DFT results

Task: estimate the GFN1-xTB (tight binding) result for spinel MgGa2O4 (Fd-3m).
Answer: mean atomic volume 11.0 Å3/atom

Task: estimate the PET-OMat-S (machine-learned potential) result for Hf3Ti5N4 (Amm2).
Answer: mean atomic volume 13.6 Å3/atom

Q: What does PBEsol give for a (110)-oriented L10 NiFe surface (5.3 Å slab) (remark: doubtful)?
A: The near-EF spin polarization is -66.42 %.

Task: estimate the PBEsol result for Pb_Cr in copper chromium disulfide (R3m) (1 of 7 replaced).
Answer: net spin magnetization integrated over the cell 17 μ_B and largest atomic spin magnetic moment 2.752 μ_B

Q: What does PBE give for WMo2 (Fmmm)?
A: The DOS within ~0.2 eV of EF is 0.572 states/eV per atom.

Task: estimate the TPSS result for YLuB4C4 (P4/m).
Answer: E_f -0.54 eV atom⁻¹

Task: estimate the PBE result for Ta2GeTe (Imm2).
Answer: DOS within ~0.2 eV of EF 0.236 states/eV per atom and ⟨vF⟩ 3.772 10⁵ m/s

Task: estimate the r²SCAN result for the (100) surface of TaAsP (C2/m) (12.0 Å film).
Answer: vacuum work function 4.78 eV